{"formula": "thortveitite-type YPS", "xc": "revPBE", "remark": "doubtful: it includes the strain energy of another functional's geometry", "energy of formation [eV per atom]": -3.03}
{"formula": "orthorhombic As2Ga3P", "sg": "Imm2", "xc": "PBEsol", "volume [Å³ per atom]": 21.8}
{"formula": "hexagonal MoSTe", "sg": "P6_3mc", "case": "tungsten substituting for molybdenum, 1/8 substitution", "xc": "PBE0@PBE", "computed widest gap near the Fermi level [eV]": 1.439, "computed gap between filled and empty levels [eV]": 1.439}
{"formula": "monoclinic In3SSe2", "sg": "Cm", "case": "nanosheet, 1 layer thick", "xc": "HSE06@PBE", "computed band gap [eV]": 2.45}